Simulation summary

crystal & space group & theory & result \\
\hline
C17H20O & Cc & r2SCAN+rVV10 & field gradient Vzz (O) 17.2 ×10²¹ V/m²; field gradient's asymmetry (O) 0.85; quadrupole coupling size (O) 10.7 MHz; highest NQR line (O) 2.89 MHz \\
orthorhombic Ba₅TiN₄F₂ & Amm2 & r²SCAN & computed band gap 1.03 eV \\